First-principles data

Q: What does DD-PBE0 give for interstitial H in amorphous In-Ga-Zn oxide (In:Ga:Zn = 4:2:3) (Fermi level at the conduction band minimum, against ½H2) (remark: a learned potential made the glass; not checked against measurements; some of its traps are shallow in r2SCAN, and may ionise in a larger cell)?
A: The standard deviation of the formation energy over sites, charge state -1 is 0.44 eV.

Task: estimate the harmonic transition-state theory on r2SCAN+rVV10//rev-vdW-DF2 result for the reaction CO* → C* + O* on Si-terminated CoSi2(111) precovered with 16.1 Si per nm² (1.12 nm² cell) (remark: the same calculation in rev-vdW-DF2 missed its lab check on clean surfaces' barriers; the surface itself rearranges).
Answer: log10 of the reverse rate coefficient in s⁻¹ per surface site at 300 °C, for unit coverages of the reacting species -1.4

Task: estimate the PBEsol (partly with r2SCAN force constants) + T-matrix and Boltzmann transport result for calcium replacing silicon (Ca_Si) in 4H-silicon carbide (4H polytype, quasi-cubic (k) Si site, charge +1, 3 unpaired electrons, no free-carrier scattering, 1e20 defects/cm³) (remark: the same calculation in r2SCAN missed its lab check on dopants that give free carriers; the defect's scattering is probably a little low; leaves out scattering by the defect's spin or reorientation; from a small supercell, whose images affect the defect strongly).
Answer: mean phonon-defect scattering rate τ⁻¹ at a frequency of 2 THz 1.8 ns⁻¹, mean phonon-defect scattering rate τ⁻¹ at a frequency of 3 THz 22 ns⁻¹, mean phonon-defect scattering rate τ⁻¹ at a frequency of 4 THz 480 ns⁻¹, mean phonon-defect scattering rate τ⁻¹ at a frequency of 6 THz 74 ns⁻¹, mean phonon-defect scattering rate τ⁻¹ at a frequency of 8 THz 110 ns⁻¹ and mean phonon-defect scattering rate τ⁻¹ at a frequency of 12 THz 110 ns⁻¹

Task: estimate the ωB97M(2) with measured sublimation enthalpies and rev-vdW-DF2's formation energy of the solid result for the reaction [NiCl2]2(g) + 7/5 Si2H6(g) → Ni2Si(s) + 2/5 SiHCl3(g) + 7/5 SiCl2(g) + 4 H2(g) (remark: the same calculation in ωB97M-V missed its lab check).
Answer: ΔrH(298 K) -3.83 eV